Calculated properties

Within HSE06 ΔSCF on r2SCAN+rVV10 geometries, a surface O atom (bonded to Si, and to Si of the adsorbate; level with the adsorbate-free surface's top heavy atom) beside the adsorbed product of the step O-H* + SiH2(NEt2)2 → O-SiH2(NEt2)* + HNEt2 on (2×1)-reconstructed Si(100) surface with one Si–OH and one Si–H per dimer, all Si–OH on the same side of the row (adsorption density 0.85 nm⁻²) (remark: its lab check passed, but had no case like this; the surface is metastable, as it has a lower form; the product may have lower forms) is found to have an O 1s BE (vs. E$_{vac}$ of the adsorbate-free surface, one-point calibration to experiment) of 536.13 eV.